{"compound": "amorphous InGaZnO4 of low density (5.24 g/cm³)", "system": "Ga atom (bonded to 4 O at 1.80 to 1.96 Å), defect-free, quenched sample 6", "method": "r2SCAN with semicore states", "remark": "such values missed their lab check; a learned potential made the glass", "quadrupole coupling C_Q of ⁷¹Ga [MHz]": -26.8}